DFT results

Compound  System  Theory  Remark  Initial-state C 1s binding-energy shift caused by the defect (one atom 2.7 Å from the defect's centre, the lower in value of 2 sorts there) [eV]  Initial-state C 1s binding-energy shift caused by the defect (one atom 2.7 Å from the defect's centre, the higher in value of 2 sorts there) [eV]  Initial-state Si 2p binding-energy shift caused by the defect (one atom 2.9 Å from the defect's centre) [eV]  Initial-state C 1s binding-energy shift caused by the defect (one atom 2.9 Å from the defect's centre) [eV]  Initial-state C 1s binding-energy shift caused by the defect (one atom 3.0 Å from the defect's centre) [eV]  Initial-state C 1s binding-energy shift caused by the defect (one atom 3.1 Å from the defect's centre) [eV]
SiO<sub>2</sub> layer on the 4H-SiC(11-20) surface  interstitial C (charge -2; 6.5 Å into the 4H-SiC from the interface; nearest its centre are C at 0.0 Å, C at 1.5 Å and Si at 1.7 Å) in a stack  PBEsol on HSE06 geometries  atoms' shifts narrowly missed their lab check; one small model of the interface  -1.11  -1.04  -1.07  -0.86  -0.81  -0.61